orthorhombic TiAg2BaSe4 (001) surface in I222, No. 23, 12.6 Å film by PBEsol => γ_surf 0.27 J/m^2
tetragonal AgKTe (100) surface in P4/nmm, No. 129, 14.2 Å film by r2SCAN+D4 => electron affinity χ 2.32 eV
trigonal Sn2CuCo in P-3m1, No. 164, neutral Sn antisite on the Cu site (SnCu), 36-atom cell, from the pure elements by PBEsol => formation energy 0.60 eV
alpha-WSi2 by PBE (remark: doubtful) => electronic density of states near the Fermi level (within about 0.2 eV) 0.085 states/eV per atom
monoclinic ordered NiP0.5As0.5 (010) surface in C2/m, No. 12, 5.2 Å film by PBEsol => γ_surf 1.35 J/m^2
rhombohedral ordered InSe0.5S0.5 in R3m, No. 160, 2D sheet, 1 layer by HSE06@PBE => theoretical band-gap energy 2.45 eV
rhombohedral SnSi6C7 in R3m, No. 160, B incorporated on the C sublattice (BC) (site 2 of 7), 14.3% B by PBEsol => theoretical ε(lowest unoccupied) − ε(highest occupied) 0.000 eV
KO2Sc in R-3m, Rb on the K site, 1 in every 7 substituted by MACE-MPA-0 (machine-learned potential) => energy of substitution 0.45 eV
WSSe in Cm, sheet, 1 layer by LDA => ionization potential (IP) 5.60 eV
monoclinic ordered Mg0.5Zn0.5Cl2 in C2/m, No. 12, 2D sheet, 4 layers by PBE+D3(BJ) => theoretical minimum direct band gap 4.493 eV
rutile RuO2, N incorporated on the O sublattice (NO), 1 in 16 by r²SCAN => lattice parameter along the a axis 4.520 Å, c lattice constant 3.063 Å, mean dopant–neighbour distance over the 3 closest atoms 1.887 Å, change in cell volume per atom 0.365 %
rhombohedral Zn5Mg2O7 in R3m, No. 160 by r²SCAN => lattice parameter along the a axis 3.224 Å, c lattice constant 55.07 Å
cubic ZnNaH3 in Pm-3m, No. 221 by PBE => atomic volume 10.0 Å^3/atom
Sb2Se3, sheet by PBEsol => electron affinity χ 4.79 eV
C in Fd-3m, (111) surface, 4.1 Å film, hydrogen-capped by PBE => electron affinity χ 1.07 eV
trigonal MoTiN2 (10-10) surface in P-3m1, No. 164, 12.2 Å film by LDA => γ_surf 2.47 J/m^2
SiP2O7 in P21/c by HSE06 => theoretical band-gap energy 7.33 eV
orthorhombic GeSeS in Ima2, No. 46 by LDA => theoretical band-gap energy 0.94 eV
tetragonal MoGeSi (110) surface in I4mm, No. 107, 9.3 Å film by PBEsol => electronic density of states near the Fermi level (within about 0.2 eV) 0.577 states/eV per atom
pyrite-type NiS2 (001) surface, 8.3 Å film by PBEsol => electronic density of states near the Fermi level (within about 0.2 eV) 0.636 states/eV per atom
tetragonal TiWO4 (100) surface in I-4m2, No. 119, 3.9 Å film by LDA => γ_surf 1.18 J/m^2
SnGeSeTe in R3m, I substituting for Se, 25% I by PBEsol => theoretical ε(lowest unoccupied) − ε(highest occupied) 0.000 eV
Al3InGa2N6 in P1, neutral Ga vacancy (site 2 of 2), 36-atom cell by r²SCAN => total spin magnetic moment of the cell 3 Bohr magnetons, largest local magnetic moment (spin contribution) 0.518 Bohr magnetons
tetragonal BSbO4 (100) surface in I-4, No. 82, 4.8 Å film by LDA => ionization potential (IP) 6.49 eV